{"compound": "N₃V₂W", "space_group": "P3", "system": "-1% biaxial strain in the (0001) plane", "method": "DFT-LDA", "calculated band gap [eV]": 0.00}
{"compound": "Co₂HfNiO₆", "space_group": "R3", "system": "+0.8% biaxial strain in the (0001) plane", "method": "HISS", "calculated band gap [eV]": 3.57}